HfV2 (I41/amd)
functional: r2SCAN
net magnetization: 0.00 μB/atom

SnBrF (P21/m)
functional: optB86b-vdW
net magnetization: 0.00 μB/atom

NaI (F-43m)
functional: r²SCAN+rVV10
net magnetization: 0.00 μB/atom

rock-salt InN
functional: r2SCAN
net magnetization: 0.00 μB/atom

RbAu2Si2 (I4/mmm)
functional: PBEsol
net magnetization: 0.00 μB/atom

K4TeS2 (R-3m)
functional: r²SCAN+rVV10
net magnetization: 0.00 μB/atom

WOCl4 (P4)
functional: r²SCAN+D4
net magnetization: 0.00 μB/atom

antiperovskite Sr3SnO (Pm-3m)
functional: r2SCAN
net magnetization: 0.00 μB/atom

Na3N (R-3m)
functional: r²SCAN+rVV10
net magnetization: 0.00 μB/atom

LaThIrC2 (I4mm)
functional: r2SCAN
net magnetization: 0.00 μB/atom

BaPdP (P-6m2)
functional: optB86b-vdW
net magnetization: 0.00 μB/atom

perovskite SrSnO3 (Pnma)
functional: r2SCAN
net magnetization: 0.00 μB/atom